Simulation summary

When MnCdS<sub>2</sub> (R3m) is calculated with r2SCAN (remark: not the ground state), the theoretical energy gap is 0.93 eV. Experimentally, Mn0.5Cd0.5S (alloy) has an optical gap of 2.24 eV (powder, direct-gap plot, (αhν)^2, diffuse reflectance Tauc plot).